Compound; System; Method; E_th (thermochemical, 0 K) [eV]
dissociative electron ionisation of an isolated HNO3 molecule giving neutral NO3, H⁺ and 2 outgoing electrons; parent molecule: nitric acid; r2SCAN-D4//ωB97X-D3(BJ); 17.59